DFT-HSE06 predicts that the rhombohedral HfTa2Nb2 (10-10) surface in R-3m (film thickness 10.9 Å) has a work function of 3.63 eV. DFT-PBEsol gives the orthorhombic Rh3Zn2Al (010) surface in Cmmm (film thickness 12.6 Å) a work function of 4.91 eV.